MnSnO₄ (space group Cmmm) by r2SCAN+U → nearest-neighbour Mn–O distance 1.89 Å, nearest-neighbour Sn–O distance 2.02 Å
Fe₃PdAl₄ (space group P2/m) by r2SCAN meta-GGA → nearest-neighbour Fe–Al distance 2.52 Å, nearest-neighbour Pd–Al distance 2.57 Å
Ba₂Pd₄ZnIn₃ (space group P-4m2) by r2SCAN meta-GGA → nearest-neighbour Pd–In distance 2.69 Å, nearest-neighbour Pd–Zn distance 2.69 Å, nearest-neighbour Ba–Pd distance 3.50 Å
Hf₃Ir₂In₃ (space group P-62m) by r2SCAN meta-GGA → nearest-neighbour Hf–Ir distance 2.77 Å, nearest-neighbour Ir–In distance 2.96 Å
Ag5IO6 (space group R-3c) by r2SCAN meta-GGA → nearest-neighbour I–O distance 1.91 Å, nearest-neighbour Ag–O distance 2.20 Å
HfAuZn (space group P-62m) by r2SCAN meta-GGA → nearest-neighbour Au–Zn distance 2.63 Å, nearest-neighbour Hf–Au distance 2.84 Å
LaPtZnAl₂ (space group P4/nmm) by r2SCAN meta-GGA → nearest-neighbour Pt–Al distance 2.49 Å, nearest-neighbour Zn–Al distance 2.62 Å, nearest-neighbour La–Al distance 3.29 Å
DyNi₄As₂ (space group P4₂/mnm) by r2SCAN meta-GGA → nearest-neighbour Ni–As distance 2.38 Å, nearest-neighbour Dy–As distance 2.87 Å
Ba₂LaBiO₆ (space group I4/m) by r2SCAN meta-GGA → nearest-neighbour Bi–O distance 2.11 Å, nearest-neighbour La–O distance 2.34 Å, nearest-neighbour Ba–O distance 2.81 Å
NiCu₄Au₃ (space group I4/mmm) by r2SCAN meta-GGA → nearest-neighbour Cu–Au distance 2.59 Å, nearest-neighbour Ni–Cu distance 2.59 Å
Ca₂ZnP (space group Amm2) by r2SCAN meta-GGA → nearest-neighbour Zn–P distance 2.57 Å, nearest-neighbour Ca–P distance 3.02 Å, nearest-neighbour Ca–Zn distance 3.04 Å
Hg₂PaBr₄ (space group C2/m) by r2SCAN+rVV10 → nearest-neighbour Pa–Br distance 2.70 Å, Hg–Hg nearest-neighbor distance 3.29 Å
Rb₄Tc₆S₁₃ (space group C2/c) by r2SCAN meta-GGA → S–S nearest-neighbor distance 2.09 Å, nearest-neighbour Tc–S distance 2.37 Å, nearest-neighbour Rb–S distance 3.20 Å
Cu₃Si (space group Pm-3m) by r2SCAN meta-GGA → Cu–Cu nearest-neighbor distance 2.54 Å, nearest-neighbour Cu–Si distance 2.54 Å
Sr2Ga2Ge (space group C2/m) by r2SCAN meta-GGA → Ga–Ga nearest-neighbor distance 2.40 Å, nearest-neighbour Ga–Ge distance 2.51 Å, nearest-neighbour Sr–Ga distance 3.24 Å, nearest-neighbour Sr–Ge distance 3.29 Å
Na₂PbNiCl₆ (space group R3) by r2SCAN+U+rVV10 → nearest-neighbour Ni–Cl distance 2.42 Å, nearest-neighbour Na–Cl distance 2.69 Å, nearest-neighbour Pb–Cl distance 2.81 Å